Calculated properties

trigonal GaAlInN3 (space group P3m1) by PBEsol => lattice constant a 3.046 Å, lattice constant c 7.530 Å
trigonal Ga2AlPAs2 (space group P3m1), Te_As (next to 4 Ga), site fraction 1/8 by PBE => lattice constant a 4.053 Å, lattice constant c 9.894 Å, mean distance from the doped site to its 4 nearest neighbours 2.708 Å, change in volume per atom 3.428 %
tetragonal BaCaNb2O6 (space group P4mm), Sr_Ca, site fraction 1/4 by PBE => lattice constant a 5.780 Å, lattice constant c 4.089 Å, mean distance from the doped site to its 4 nearest neighbours 2.785 Å, change in volume per atom 0.074 %
calcite-type AlBO3 (space group R-3c), Zn substituting for B, 1 in 8 by PBEsol => lattice constant a 4.541 Å, lattice constant c 13.73 Å, mean distance from the doped site to its 3 nearest neighbours 1.781 Å, change in volume per atom 2.898 %
ZrSSe, free-standing 2D crystal by PBE => lattice constant a 3.741 Å, mean distance to the nearest neighbour 2.615 Å, height between the outermost atoms 3.026 Å, mean distance from S to its 3 nearest neighbours 2.567 Å
Zr3CN2 (space group P-3m1) by PBE => lattice constant a 3.274 Å, lattice constant c 8.005 Å
trigonal CoSO (space group P3m1) by rev-vdW-DF2 => lattice constant a 3.022 Å, lattice constant c 4.503 Å
orthorhombic SrCu2O2 (space group Fddd) by PBE => lattice constant a 7.852 Å, lattice constant b 7.854 Å, lattice constant c 9.862 Å